Simulation summary

Crystal  Symmetry  Case  Method  Remark  Result
USb2  P4/nmm  -  DFT (PBEsol)  not the ground state; doubtful: differences from other cells or methods may come from unequal k-meshes, smearings or other settings  spin polarisation of the electronic states near the Fermi level 82.69 %
Cs3RbIr2Cl2Br10  Pmm2  at 4 GPa  BEEF-vdW  doubtful: the smearing may have much effect on the result  spin polarisation of the electronic states near the Fermi level -31.12 %; largest local magnetic moment (spin contribution) 0.545 Bohr magnetons